With PBE+D3(BJ), we obtain for the (010) Al3BP4 surface (#8) (3.7 Å film) a VBM depth below vacuum of 5.61 eV.

Calculations on a two-dimensional (2D) nanosheet of ordered W0.5Mo0.5S1.5Te0.5 with HSE06 hybrid DFT (remark: doubtful) yield a VBM depth below vacuum of 6.31 eV.

With AM05, we obtain for the (11-20) ordered Cd0.5Zn0.5Se surface (#160) (10.3 Å film) a VBM depth below vacuum of 5.70 eV.

Calculations on the (110) ZnSnSb2 surface (#122) (4.4 Å film) with HSE06 hybrid DFT yield a VBM depth below vacuum of 5.18 eV.

With SCAN, we obtain for a sheet of Pb2SO a VBM depth below vacuum of 4.36 eV.

With HSE06 hybrid DFT, we obtain for the (11-20) surface of NaBiS2 (R-3m) (6.1 Å film) a VBM depth below vacuum of 4.82 eV.

With GGA-PBE, we obtain for the (110) zinc-blende Si0.5Ge0.5 surface (#216) (3.9 Å film, hydrogen-capped) a VBM depth below vacuum of 5.03 eV.

With optB88-vdW, we obtain for a two-dimensional (2D) nanosheet of SnSb2Te4 a VBM depth below vacuum of 5.08 eV.

Calculations on a two-dimensional (2D) nanosheet of rhombohedral Bi2Se3 (3 layers) with PBE+D3(BJ) yield a VBM depth below vacuum of 5.50 eV.

With GGA-PBE, we obtain for the (010) β-NaFeO2-type MgSiN2 surface (16.2 Å film) a VBM depth below vacuum of 5.48 eV.

With HSE06@PBE, we obtain for a two-dimensional (2D) nanosheet of ordered W0.5Mo0.5Se2 (#51) (1 layer) a VBM depth below vacuum of 5.33 eV.

Calculations on the (010) surface of Al2PAs (Cm) (4.0 Å film) with GGA-PBEsol yield a VBM depth below vacuum of 5.85 eV.